Relaxed structures from a DFT study of interstitial O at the Si core of the basal 30° Shockley partial in SiC (P63mc)

They can include metastable forms and reference structures, such as a clean host or a free molecule. Learned potentials proposed many of the starting structures, and made any amorphous part.

The defect in the perfect supercell (C448OSi448, charge -1, net moment 0.5 μB), relaxed in r2SCAN:
897
Lattice="18.6574 -20.1532 -1.5388 18.6574 20.1532 1.5388 0 0 12.3107" pbc="T T T"
Si 17.767 -17.589 -0.005
C 17.766 -15.702 0.001
Si 15.989 -15.098 -0.001
Si 21.328 -15.09 0.001
C 15.989 -13.211 0
C 21.325 -13.205 0.001
Si 14.212 -12.587 0
Si 19.546 -12.579 0
Si 24.878 -12.587 0.001
C 14.213 -10.694 0.001
C 19.546 -10.687 0.001
C 24.878 -10.694 0.001
Si 10.66 -10.077 0.001
Si 15.99 -10.068 0.001
Si 21.324 -10.067 0.001
Si 26.655 -10.074 0.001
C 10.659 -8.188 0
C 15.99 -8.181 0
C 21.323 -8.18 0
C 26.655 -8.186 -0.001
Si 7.107 -7.563 -0.001
Si 12.435 -7.555 0
Si 17.768 -7.551 0
Si 23.101 -7.552 0
Si 28.432 -7.558 -0.001
C 7.106 -5.667 -0.001
C 12.434 -5.661 0
C 17.767 -5.658 -0.001
C 23.1 -5.659 -0.001
C 28.432 -5.663 -0.002
Si 5.329 -5.047 -0.001
Si 10.657 -5.039 0
Si 15.99 -5.036 -0.001
Si 21.323 -5.036 -0.001
Si 26.656 -5.038 -0.002
Si 31.988 -5.043 -0.004
C 5.32 -3.154 0.006
C 10.657 -3.151 0.001
C 26.657 -3.15 -0.001
C 31.991 -3.153 -0.001
C 15.99 -3.149 0
C 21.324 -3.149 0
Si 3.537 -2.526 0.015
Si 8.88 -2.52 0.002
Si 14.213 -2.519 0.001
Si 19.547 -2.519 0
Si 24.881 -2.519 -0.001
Si 30.215 -2.52 -0.001
C 3.539 -0.62 0.025
C 8.882 -0.625 0.004
C 14.214 -0.626 0.002
C 19.547 -0.626 0.001
C 24.881 -0.626 0
C 30.216 -0.625 0.001
C 35.562 -0.617 -0.002
Si 5.325 0.003 0.01
Si 10.659 -0.002 0.003
Si 15.991 -0.004 0.001
Si 21.325 -0.004 0
Si 26.659 -0.002 0
Si 31.994 -0.001 0.001
C 15.105 -15.73 1.538
C 20.436 -15.701 1.544
Si 18.655 -15.089 1.543
C 13.326 -13.222 1.539
C 18.657 -13.205 1.541
C 23.99 -13.213 1.543
Si 16.878 -12.581 1.54
Si 22.213 -12.581 1.541
C 11.549 -10.699 1.54
C 16.88 -10.689 1.54
C 22.213 -10.689 1.541
Si 13.325 -10.072 1.54
Si 18.657 -10.067 1.54
Si 23.991 -10.07 1.54
C 7.995 -8.193 1.539
C 13.325 -8.185 1.539
C 18.657 -8.18 1.539
C 23.99 -8.183 1.539
C 29.32 -8.19 1.538
Si 9.771 -7.559 1.539
Si 15.101 -7.553 1.539
Si 20.434 -7.551 1.539
Si 25.767 -7.555 1.538
C 9.769 -5.664 1.539
C 15.1 -5.659 1.538
C 20.434 -5.658 1.538
C 25.766 -5.661 1.537
C 31.098 -5.666 1.535
Si 7.992 -5.042 1.539
Si 13.323 -5.038 1.539
Si 18.656 -5.036 1.538
Si 23.99 -5.037 1.537
Si 29.322 -5.04 1.536
C 7.991 -3.152 1.541
C 29.324 -3.151 1.537
C 13.324 -3.15 1.54
C 18.657 -3.149 1.539
C 23.991 -3.149 1.538
Si 6.212 -2.522 1.542
Si 11.546 -2.52 1.54
Si 16.879 -2.519 1.539
Si 22.213 -2.519 1.538
Si 27.547 -2.52 1.538
Si 32.885 -2.521 1.536
C 6.219 -0.624 1.545
C 11.548 -0.626 1.542
C 16.881 -0.626 1.54
C 22.214 -0.626 1.539
C 27.548 -0.626 1.539
C 32.888 -0.624 1.54
Si 7.995 0 1.543
Si 13.325 -0.003 1.541
Si 18.658 -0.004 1.54
Si 23.992 -0.003 1.539
Si 29.326 -0.001 1.539
Si 34.67 0.001 1.534
C 7.995 1.89 1.542
C 13.325 1.885 1.54
C 18.658 1.883 1.539
C 23.991 1.884 1.538
C 29.323 1.888 1.538
C 34.658 1.897 1.538
C 2.697 1.984 1.547
Si 9.772 2.519 1.54
Si 15.102 2.513 1.539
Si 20.435 2.512 1.538
Si 25.768 2.515 1.538
Si 31.101 2.519 1.538
Si 4.464 2.566 1.544
C 4.456 4.45 1.54
C 9.772 4.413 1.539
C 15.101 4.407 1.538
C 20.434 4.405 1.537
C 25.767 4.409 1.537
C 31.097 4.416 1.538
Si 7.996 5.041 1.539
Si 13.324 5.031 1.538
Si 18.656 5.027 1.537
Si 23.99 5.031 1.537
Si 29.32 5.037 1.538
C 7.996 6.929 1.54
C 13.324 6.919 1.538
C 18.657 6.913 1.538
C 23.99 6.918 1.538
C 29.319 6.926 1.539
Si 16.879 7.543 1.538
Si 22.212 7.545 1.538
Si 11.548 7.553 1.539
Si 27.542 7.555 1.538
C 11.548 9.448 1.539
C 16.878 9.434 1.538
C 22.213 9.436 1.537
C 27.542 9.449 1.539
Si 13.325 10.068 1.538
Si 18.656 10.052 1.536
Si 23.989 10.063 1.537
C 18.654 11.935 1.532
C 23.99 11.95 1.535
C 13.326 11.957 1.537
Si 15.104 12.581 1.536
Si 20.439 12.555 1.533
C 20.437 14.437 1.532
C 15.106 14.478 1.534
Si 18.629 14.98 1.489
C 18.613 16.8 1.461
Si 16.905 17.609 1.529
Si 18.64 -20.031 1.613
C 18.647 -18.169 1.57
Si 20.44 -17.586 1.551
C 0.917 -0.154 1.591
Si 2.736 0.122 1.562
O 19.279 18.719 2.616
Si 19.521 17.2 3.036
Si 17.761 -17.586 3.098
C 17.762 -15.702 3.089
Si 15.986 -15.097 3.08
Si 21.325 -15.096 3.083
C 15.988 -13.212 3.078
C 21.325 -13.21 3.081
Si 14.212 -12.588 3.078
Si 19.547 -12.58 3.08
Si 24.878 -12.588 3.081
C 14.213 -10.694 3.079
C 19.547 -10.688 3.079
C 24.878 -10.694 3.08
Si 10.66 -10.077 3.079
Si 15.99 -10.069 3.079
Si 21.324 -10.067 3.079
Si 26.655 -10.074 3.079
C 10.66 -8.188 3.078
C 15.99 -8.182 3.078
C 21.324 -8.18 3.078
C 26.655 -8.186 3.077
Si 7.107 -7.563 3.079
Si 12.436 -7.555 3.078
Si 17.767 -7.551 3.078
Si 23.101 -7.552 3.078
Si 28.432 -7.557 3.077
C 7.107 -5.668 3.079
C 12.435 -5.661 3.078
C 17.767 -5.658 3.077
C 23.1 -5.659 3.076
C 28.432 -5.663 3.075
Si 5.33 -5.047 3.079
Si 10.658 -5.039 3.078
Si 15.989 -5.036 3.077
Si 21.323 -5.036 3.077
Si 26.656 -5.038 3.075
Si 31.988 -5.042 3.074
C 5.324 -3.155 3.079
C 10.658 -3.151 3.079
C 26.657 -3.15 3.076
C 31.992 -3.153 3.074
C 15.99 -3.149 3.078
C 21.324 -3.149 3.077
Si 3.544 -2.528 3.076
Si 8.88 -2.52 3.08
Si 14.213 -2.519 3.079
Si 19.547 -2.519 3.078
Si 24.881 -2.519 3.077
Si 30.215 -2.52 3.075
C 3.56 -0.621 3.083
C 8.882 -0.625 3.082
C 14.214 -0.626 3.08
C 19.547 -0.626 3.079
C 24.881 -0.626 3.078
C 30.216 -0.625 3.077
C 35.565 -0.62 3.077
Si 5.337 0.003 3.086
Si 10.659 -0.002 3.081
Si 15.991 -0.004 3.079
Si 21.325 -0.004 3.078
Si 26.659 -0.003 3.078
Si 31.994 0 3.076
C 5.333 1.897 3.082
C 10.66 1.887 3.08
C 15.991 1.883 3.078
C 21.325 1.883 3.077
C 26.657 1.886 3.077
C 31.99 1.89 3.077
Si 7.109 2.523 3.083
Si 12.436 2.516 3.079
Si 17.768 2.513 3.078
Si 23.102 2.514 3.077
Si 28.434 2.518 3.076
Si 33.766 2.526 3.077
C 7.109 4.419 3.08
C 12.436 4.41 3.077
C 17.767 4.405 3.076
C 23.101 4.407 3.076
C 28.432 4.412 3.076
Si 10.66 5.036 3.078
Si 15.99 5.028 3.077
Si 21.323 5.028 3.076
Si 26.655 5.034 3.076
Si 31.985 5.042 3.077
Si 5.336 5.055 3.082
C 10.66 6.924 3.078
C 15.99 6.915 3.077
C 21.324 6.915 3.077
C 26.654 6.922 3.077
Si 14.213 7.548 3.077
Si 19.546 7.542 3.077
Si 8.884 7.559 3.079
Si 24.878 7.55 3.077
Si 30.207 7.559 3.078
C 14.212 9.44 3.077
C 19.547 9.433 3.077
C 24.878 9.444 3.078
C 8.885 9.453 3.079
Si 10.662 10.074 3.078
Si 15.988 10.057 3.077
Si 21.325 10.054 3.078
Si 26.653 10.071 3.078
C 15.986 11.941 3.076
C 21.327 11.938 3.078
Si 12.44 12.591 3.076
Si 17.763 12.555 3.078
Si 23.108 12.568 3.077
C 17.762 14.437 3.075
C 23.116 14.455 3.077
Si 21.344 15.038 3.078
Si 15.997 15.099 3.073
C 21.344 16.919 3.087
C 16.006 16.996 3.074
C 18.656 -18.255 4.62
Si 20.433 -17.624 4.622
C 15.101 -15.732 4.616
C 20.433 -15.727 4.618
Si 18.657 -15.094 4.622
C 13.325 -13.223 4.616
C 18.659 -13.208 4.619
C 23.989 -13.22 4.618
Si 16.88 -12.584 4.617
Si 22.213 -12.584 4.619
C 11.549 -10.7 4.617
C 16.881 -10.691 4.618
C 22.214 -10.691 4.618
Si 13.325 -10.073 4.618
Si 18.658 -10.067 4.617
Si 23.991 -10.071 4.618
C 7.996 -8.192 4.618
C 13.325 -8.185 4.617
C 18.657 -8.18 4.617
C 23.99 -8.183 4.617
C 29.32 -8.19 4.616
Si 9.771 -7.559 4.617
Si 15.101 -7.553 4.617
Si 20.434 -7.551 4.617
Si 25.767 -7.555 4.616
C 9.77 -5.664 4.617
C 15.1 -5.659 4.616
C 20.433 -5.658 4.615
C 25.766 -5.661 4.614
C 31.097 -5.666 4.612
Si 7.992 -5.041 4.617
Si 13.323 -5.038 4.616
Si 18.656 -5.036 4.616
Si 23.99 -5.037 4.615
Si 29.321 -5.04 4.613
C 7.992 -3.152 4.618
C 29.324 -3.151 4.614
C 13.324 -3.15 4.617
C 18.657 -3.149 4.616
C 23.991 -3.149 4.616
Si 6.214 -2.522 4.619
Si 11.546 -2.52 4.618
Si 16.879 -2.52 4.617
Si 22.213 -2.519 4.616
Si 27.547 -2.52 4.615
Si 32.881 -2.523 4.613
C 0.886 -0.621 4.627
C 6.22 -0.625 4.624
C 11.548 -0.626 4.62
C 16.881 -0.626 4.618
C 22.215 -0.626 4.617
C 27.548 -0.626 4.616
C 32.883 -0.625 4.615
Si 2.665 0.004 4.622
Si 7.996 -0.001 4.622
Si 13.325 -0.003 4.619
Si 18.658 -0.004 4.617
Si 23.992 -0.003 4.616
Si 29.325 -0.002 4.615
Si 34.659 0.003 4.617
C 2.665 1.899 4.619
C 7.996 1.889 4.62
C 13.325 1.885 4.618
C 18.657 1.883 4.616
C 23.991 1.885 4.616
C 29.323 1.888 4.615
C 34.653 1.898 4.618
Si 4.444 2.527 4.62
Si 9.772 2.518 4.619
Si 15.102 2.513 4.617
Si 20.435 2.512 4.616
Si 25.768 2.515 4.616
Si 31.099 2.52 4.615
C 4.442 4.424 4.617
C 9.772 4.413 4.617
C 15.101 4.407 4.616
C 20.434 4.405 4.615
C 25.767 4.409 4.615
C 31.096 4.415 4.615
Si 7.996 5.04 4.618
Si 13.325 5.032 4.616
Si 18.656 5.027 4.615
Si 23.99 5.031 4.615
Si 29.32 5.037 4.615
C 7.996 6.929 4.618
C 13.325 6.919 4.617
C 18.657 6.914 4.616
C 23.99 6.918 4.616
C 29.319 6.926 4.616
Si 16.879 7.544 4.616
Si 22.212 7.545 4.617
Si 11.549 7.554 4.617
Si 27.542 7.555 4.616
C 11.549 9.448 4.617
C 16.879 9.436 4.616
C 22.214 9.436 4.618
C 27.542 9.449 4.617
Si 13.326 10.069 4.616
Si 18.657 10.053 4.618
Si 23.99 10.064 4.619
C 18.657 11.937 4.619
C 13.326 11.958 4.615
C 23.991 11.95 4.62
Si 15.103 12.584 4.614
Si 20.436 12.562 4.619
C 15.105 14.48 4.612
C 20.436 14.45 4.621
Si 18.646 15.038 4.634
C 18.653 16.919 4.639
Si 16.901 17.626 4.609
C 16.001 16.998 6.149
Si 19.545 17.625 6.147
Si 17.77 -17.624 6.156
C 17.768 -15.727 6.154
Si 15.99 -15.107 6.154
Si 21.322 -15.106 6.157
C 15.992 -13.217 6.155
C 21.324 -13.216 6.156
Si 14.214 -12.59 6.155
Si 19.548 -12.579 6.155
Si 24.877 -12.591 6.156
C 14.215 -10.696 6.156
C 19.548 -10.687 6.156
C 24.878 -10.696 6.156
Si 10.66 -10.077 6.156
Si 15.991 -10.069 6.156
Si 21.325 -10.067 6.156
Si 26.655 -10.075 6.156
C 10.66 -8.188 6.156
C 15.99 -8.182 6.156
C 21.323 -8.18 6.155
C 26.655 -8.186 6.155
Si 7.106 -7.561 6.156
Si 12.436 -7.555 6.156
Si 17.767 -7.551 6.155
Si 23.101 -7.552 6.155
Si 28.431 -7.557 6.154
C 7.104 -5.666 6.156
C 12.435 -5.661 6.155
C 17.767 -5.658 6.154
C 23.1 -5.659 6.154
C 28.432 -5.663 6.152
Si 5.327 -5.042 6.156
Si 10.658 -5.039 6.156
Si 15.99 -5.036 6.155
Si 21.323 -5.036 6.154
Si 26.656 -5.038 6.153
Si 31.985 -5.041 6.151
C 5.326 -3.153 6.158
C 10.657 -3.151 6.157
C 26.657 -3.15 6.154
C 31.989 -3.152 6.151
C 15.99 -3.149 6.156
C 21.324 -3.149 6.155
Si 3.55 -2.52 6.16
Si 8.88 -2.52 6.158
Si 14.213 -2.519 6.157
Si 19.547 -2.519 6.155
Si 24.88 -2.519 6.154
Si 30.213 -2.52 6.153
C 3.551 -0.623 6.162
C 8.882 -0.625 6.161
C 14.214 -0.626 6.157
C 19.547 -0.626 6.156
C 24.881 -0.626 6.155
C 30.213 -0.625 6.154
C 35.54 -0.624 6.158
Si 0 0.003 6.169
Si 5.328 0.001 6.162
Si 10.659 -0.002 6.159
Si 15.991 -0.004 6.157
Si 21.325 -0.004 6.156
Si 26.659 -0.002 6.155
Si 31.99 -0.001 6.155
C 5.329 1.891 6.159
C 10.66 1.886 6.158
C 15.991 1.883 6.156
C 21.324 1.883 6.155
C 26.657 1.886 6.154
C 31.986 1.889 6.155
Si 7.106 2.521 6.158
Si 12.436 2.516 6.157
Si 17.768 2.513 6.155
Si 23.102 2.514 6.155
Si 28.433 2.517 6.154
Si 33.76 2.525 6.155
C 7.106 4.416 6.156
C 12.436 4.41 6.155
C 17.767 4.406 6.154
C 23.101 4.407 6.154
C 28.431 4.412 6.154
Si 5.33 5.044 6.157
Si 10.66 5.036 6.156
Si 15.99 5.029 6.154
Si 21.323 5.028 6.154
Si 26.655 5.034 6.154
Si 31.983 5.041 6.154
C 10.661 6.924 6.156
C 15.99 6.916 6.155
C 21.324 6.915 6.155
C 26.654 6.922 6.155
Si 14.214 7.549 6.155
Si 19.546 7.543 6.155
Si 8.885 7.559 6.156
Si 24.878 7.55 6.155
Si 30.206 7.559 6.156
C 14.213 9.443 6.155
C 19.548 9.435 6.156
C 24.878 9.444 6.157
C 8.886 9.453 6.156
Si 10.662 10.074 6.156
Si 15.991 10.061 6.155
Si 21.325 10.058 6.157
Si 26.654 10.072 6.156
C 15.988 11.948 6.154
C 21.325 11.945 6.159
Si 12.44 12.592 6.153
Si 17.765 12.566 6.16
Si 23.099 12.585 6.156
C 17.759 14.453 6.167
C 23.097 14.482 6.155
Si 15.991 15.105 6.152
Si 21.32 15.102 6.155
C 21.321 16.998 6.157
Si 18.656 -20.147 7.707
C 18.653 -18.251 7.693
Si 20.43 -17.624 7.698
C 15.1 -15.731 7.691
C 20.432 -15.726 7.696
Si 18.656 -15.092 7.688
C 13.325 -13.222 7.694
C 18.659 -13.207 7.691
C 23.988 -13.22 7.694
Si 16.88 -12.583 7.694
Si 22.213 -12.584 7.694
C 11.549 -10.699 7.695
C 16.88 -10.69 7.695
C 22.213 -10.691 7.694
Si 13.325 -10.073 7.694
Si 18.658 -10.067 7.695
Si 23.99 -10.071 7.694
C 7.995 -8.192 7.695
C 13.325 -8.185 7.694
C 18.657 -8.18 7.694
C 23.989 -8.183 7.694
C 29.319 -8.19 7.693
Si 9.771 -7.558 7.694
Si 15.101 -7.553 7.694
Si 20.434 -7.551 7.694
Si 25.767 -7.555 7.693
C 9.769 -5.663 7.694
C 15.1 -5.659 7.694
C 20.434 -5.658 7.693
C 25.766 -5.661 7.692
C 31.095 -5.666 7.69
Si 7.991 -5.041 7.695
Si 13.323 -5.037 7.694
Si 18.656 -5.036 7.693
Si 23.99 -5.037 7.693
Si 29.32 -5.04 7.691
C 7.991 -3.151 7.697
C 29.322 -3.151 7.692
C 13.324 -3.15 7.695
C 18.657 -3.149 7.694
C 23.991 -3.149 7.693
Si 6.212 -2.52 7.699
Si 11.546 -2.52 7.696
Si 16.879 -2.519 7.695
Si 22.214 -2.519 7.694
Si 27.546 -2.52 7.693
Si 32.876 -2.521 7.692
C 0.887 -0.624 7.706
C 6.215 -0.624 7.701
C 11.548 -0.626 7.698
C 16.881 -0.626 7.696
C 22.215 -0.626 7.695
C 27.547 -0.626 7.694
C 32.876 -0.625 7.694
Si 2.663 0.001 7.704
Si 7.992 -0.001 7.699
Si 13.325 -0.003 7.696
Si 18.658 -0.004 7.695
Si 23.992 -0.003 7.694
Si 29.325 -0.002 7.694
Si 34.652 0.002 7.697
C 2.663 1.893 7.699
C 7.993 1.889 7.697
C 13.325 1.885 7.695
C 18.658 1.883 7.694
C 23.991 1.884 7.694
C 29.321 1.887 7.693
C 34.65 1.894 7.693
Si 4.44 2.522 7.698
Si 9.77 2.518 7.696
Si 15.102 2.513 7.695
Si 20.435 2.512 7.694
Si 25.768 2.515 7.693
Si 31.097 2.519 7.693
C 4.441 4.419 7.695
C 9.771 4.413 7.694
C 15.101 4.407 7.693
C 20.434 4.405 7.692
C 25.767 4.409 7.693
C 31.095 4.415 7.692
Si 7.995 5.039 7.695
Si 13.325 5.032 7.694
Si 18.656 5.027 7.693
Si 23.989 5.031 7.693
Si 29.319 5.037 7.693
C 7.996 6.928 7.695
C 13.325 6.92 7.694
C 18.657 6.914 7.693
C 23.99 6.918 7.694
C 29.319 6.926 7.694
Si 16.88 7.546 7.694
Si 22.213 7.546 7.694
Si 11.549 7.554 7.694
Si 27.542 7.555 7.694
C 11.55 9.449 7.695
C 16.881 9.439 7.694
C 22.214 9.439 7.695
C 27.542 9.449 7.695
Si 13.326 10.07 7.694
Si 18.659 10.059 7.694
Si 23.989 10.068 7.695
C 18.66 11.945 7.694
C 13.326 11.959 7.693
C 23.988 11.957 7.695
Si 15.103 12.587 7.692
Si 20.434 12.583 7.694
C 15.102 14.483 7.69
C 20.433 14.479 7.693
Si 18.656 15.104 7.693
C 18.658 16.997 7.689
Si 16.884 17.631 7.691
Si 17.755 -17.579 9.209
C 17.759 -15.695 9.217
Si 15.985 -15.094 9.228
Si 21.324 -15.096 9.231
C 15.987 -13.209 9.232
C 21.324 -13.21 9.231
Si 14.211 -12.587 9.233
Si 19.546 -12.58 9.232
Si 24.878 -12.588 9.232
C 14.213 -10.693 9.234
C 19.547 -10.688 9.233
C 24.878 -10.695 9.233
Si 10.66 -10.076 9.234
Si 15.99 -10.069 9.233
Si 21.324 -10.067 9.233
Si 26.655 -10.074 9.233
C 10.66 -8.188 9.233
C 15.99 -8.182 9.233
C 21.324 -8.18 9.233
C 26.655 -8.186 9.232
Si 7.106 -7.561 9.233
Si 12.436 -7.555 9.233
Si 17.767 -7.551 9.233
Si 23.101 -7.552 9.232
Si 28.432 -7.557 9.232
C 7.104 -5.666 9.233
C 12.435 -5.661 9.233
C 17.767 -5.658 9.232
C 23.101 -5.659 9.232
C 28.432 -5.663 9.231
Si 5.326 -5.042 9.234
Si 10.657 -5.039 9.233
Si 15.99 -5.036 9.232
Si 21.323 -5.036 9.232
Si 26.656 -5.038 9.231
Si 31.984 -5.042 9.229
C 5.323 -3.153 9.238
C 10.657 -3.151 9.235
C 26.657 -3.15 9.232
C 31.986 -3.152 9.23
C 15.99 -3.149 9.233
C 21.324 -3.149 9.233
Si 3.545 -2.521 9.242
Si 8.879 -2.52 9.236
Si 14.213 -2.519 9.234
Si 19.547 -2.519 9.233
Si 24.881 -2.519 9.232
Si 30.212 -2.52 9.231
C 3.547 -0.624 9.247
C 8.88 -0.625 9.238
C 14.214 -0.626 9.235
C 19.548 -0.626 9.234
C 24.881 -0.626 9.233
C 30.213 -0.625 9.233
C 35.539 -0.624 9.233
Si 5.324 0 9.241
Si 10.658 -0.002 9.236
Si 15.991 -0.004 9.234
Si 21.325 -0.004 9.233
Si 26.659 -0.003 9.233
Si 31.99 -0.001 9.234
C 5.327 1.891 9.238
C 10.659 1.886 9.235
C 15.991 1.883 9.233
C 21.325 1.883 9.233
C 26.657 1.885 9.233
C 31.985 1.889 9.231
Si 7.104 2.52 9.236
Si 12.436 2.516 9.234
Si 17.768 2.513 9.233
Si 23.102 2.514 9.232
Si 28.433 2.518 9.232
Si 33.758 2.526 9.231
C 7.106 4.416 9.233
C 12.436 4.41 9.232
C 17.767 4.405 9.231
C 23.101 4.407 9.231
C 28.431 4.412 9.232
Si 5.33 5.043 9.234
Si 10.66 5.035 9.233
Si 15.99 5.029 9.232
Si 21.323 5.028 9.231
Si 26.655 5.034 9.232
Si 31.982 5.042 9.231
C 10.66 6.924 9.233
C 15.99 6.916 9.232
C 21.324 6.914 9.232
C 26.654 6.922 9.232
Si 19.547 7.542 9.231
Si 8.885 7.558 9.233
Si 14.214 7.55 9.232
Si 24.878 7.551 9.233
Si 30.206 7.559 9.232
C 14.214 9.444 9.233
C 19.549 9.433 9.23
C 24.878 9.446 9.233
C 8.885 9.453 9.233
Si 10.662 10.075 9.233
Si 15.992 10.064 9.232
Si 21.325 10.063 9.232
Si 26.654 10.073 9.234
C 15.991 11.953 9.23
C 21.323 11.952 9.232
Si 12.438 12.592 9.231
Si 17.769 12.58 9.229
Si 23.099 12.588 9.233
C 17.767 14.476 9.225
C 23.096 14.485 9.233
Si 15.991 15.107 9.228
Si 21.318 15.108 9.234
C 15.993 16.997 9.229
C 21.319 16.999 9.237
Si 19.541 17.628 9.235
C 18.633 -18.154 10.73
Si 18.65 -20.026 10.759
Si 20.431 -17.589 10.768
C 15.105 -15.728 10.77
C 20.436 -15.702 10.771
Si 18.654 -15.091 10.766
C 13.325 -13.222 10.772
C 18.656 -13.205 10.771
C 23.99 -13.213 10.77
Si 16.878 -12.581 10.771
Si 22.213 -12.581 10.771
C 11.549 -10.699 10.773
C 16.879 -10.689 10.773
C 22.213 -10.689 10.772
Si 13.325 -10.072 10.773
Si 18.657 -10.067 10.772
Si 23.991 -10.07 10.772
C 7.995 -8.192 10.771
C 13.325 -8.184 10.772
C 18.657 -8.18 10.772
C 23.99 -8.183 10.772
C 29.319 -8.19 10.771
Si 9.771 -7.558 10.772
Si 15.101 -7.553 10.772
Si 20.434 -7.551 10.772
Si 25.767 -7.555 10.771
C 9.769 -5.663 10.771
C 15.1 -5.659 10.771
C 20.434 -5.658 10.771
C 25.767 -5.661 10.77
C 31.097 -5.666 10.769
Si 7.991 -5.04 10.772
Si 13.323 -5.038 10.772
Si 18.656 -5.036 10.771
Si 23.99 -5.037 10.771
Si 29.321 -5.04 10.77
C 7.99 -3.151 10.775
C 29.323 -3.151 10.771
C 13.324 -3.15 10.773
C 18.657 -3.149 10.772
C 23.991 -3.149 10.771
Si 6.21 -2.522 10.778
Si 11.546 -2.52 10.774
Si 16.879 -2.52 10.772
Si 22.214 -2.519 10.772
Si 27.547 -2.52 10.771
Si 32.879 -2.524 10.769
C 0.875 -0.617 10.794
C 6.212 -0.624 10.781
C 11.548 -0.626 10.775
C 16.881 -0.626 10.773
C 22.215 -0.626 10.772
C 27.548 -0.626 10.772
C 32.882 -0.625 10.773
Si 2.651 0.002 10.788
Si 7.991 -0.001 10.777
Si 13.325 -0.003 10.774
Si 18.658 -0.004 10.773
Si 23.992 -0.003 10.772
Si 29.326 -0.002 10.773
Si 34.66 0.006 10.775
C 2.66 1.898 10.78
C 7.994 1.888 10.774
C 13.325 1.885 10.773
C 18.657 1.883 10.772
C 23.991 1.884 10.771
C 29.322 1.888 10.772
C 34.648 1.901 10.766
Si 4.439 2.526 10.777
Si 9.771 2.518 10.773
Si 15.102 2.513 10.772
Si 20.435 2.512 10.771
Si 25.768 2.515 10.771
Si 31.099 2.52 10.771
C 4.441 4.423 10.774
C 9.771 4.413 10.771
C 15.101 4.407 10.77
C 20.434 4.405 10.77
C 25.767 4.409 10.77
C 31.096 4.416 10.771
Si 7.995 5.04 10.771
Si 13.324 5.032 10.771
Si 18.656 5.027 10.77
Si 23.989 5.031 10.77
Si 29.32 5.037 10.771
C 7.996 6.929 10.772
C 13.325 6.919 10.771
C 18.657 6.914 10.77
C 23.99 6.918 10.771
C 29.319 6.926 10.771
Si 16.879 7.545 10.77
Si 22.213 7.545 10.77
Si 11.549 7.554 10.772
Si 27.542 7.555 10.771
C 11.549 9.448 10.772
C 16.88 9.437 10.77
C 22.214 9.438 10.77
C 27.542 9.449 10.772
Si 13.325 10.069 10.771
Si 18.66 10.053 10.767
Si 23.989 10.068 10.771
C 18.66 11.935 10.76
C 13.324 11.958 10.769
C 23.988 11.957 10.771
Si 15.1 12.584 10.768
Si 20.433 12.579 10.77
C 15.098 14.479 10.764
C 20.431 14.476 10.771
Si 18.652 15.096 10.764
C 18.654 16.991 10.768
Si 16.881 17.63 10.77
C 5.33 1.897 12.316
C 10.659 1.886 12.312
C 15.991 1.883 12.311
C 21.324 1.883 12.31
C 26.657 1.886 12.31
C 31.99 1.89 12.31
Si 7.107 2.523 12.312
Si 12.436 2.516 12.311
Si 17.768 2.513 12.31
Si 23.102 2.514 12.31
Si 28.434 2.517 12.31
Si 33.766 2.527 12.308
C 7.108 4.419 12.31
C 12.436 4.41 12.31
C 17.767 4.406 12.309
C 23.101 4.407 12.309
C 28.432 4.412 12.309
Si 10.66 5.036 12.31
Si 15.99 5.029 12.309
Si 21.323 5.028 12.309
Si 26.655 5.034 12.309
Si 31.985 5.042 12.309
Si 5.336 5.055 12.308
C 10.66 6.924 12.311
C 15.99 6.915 12.309
C 21.324 6.914 12.309
C 26.655 6.922 12.31
Si 14.212 7.547 12.31
Si 19.546 7.542 12.309
Si 24.878 7.55 12.309
Si 8.884 7.559 12.311
Si 30.206 7.559 12.311
C 14.21 9.439 12.31
C 19.547 9.433 12.308
C 24.878 9.444 12.309
C 8.885 9.453 12.311
Si 10.662 10.074 12.311
Si 15.987 10.055 12.309
Si 21.325 10.056 12.307
Si 26.654 10.072 12.311
C 15.981 11.937 12.306
C 21.326 11.94 12.304
Si 17.758 12.545 12.289
Si 12.439 12.592 12.309
Si 23.099 12.584 12.31
C 17.745 14.415 12.268
C 23.096 14.481 12.311
Si 15.989 15.097 12.3
Si 21.317 15.099 12.313
C 15.992 16.991 12.304
C 21.313 16.996 12.321
Si 19.526 17.609 12.327
